According to PBE, BiIn5 in R-3m has a density of states within about 0.4 eV of the Fermi level of 0.403 states/eV per atom.
At the PET-OMat-S+D3(BJ) (machine-learned potential) level, the (11-20) surface of CdHgBe2S4 in P3m1 (7.5 Å film) shows a surface energy of 0.27 J/m².
According to PBEsol, RuIr2 in P-3m1 has a density of states within about 0.2 eV of the Fermi level of 0.922 states/eV per atom and a mean Fermi velocity of 6.300 10⁵ m/s.
According to SevenNet-0 (machine-learned potential), Nb3Sb in Pm-3n has an energy of formation of -0.23 eV per atom.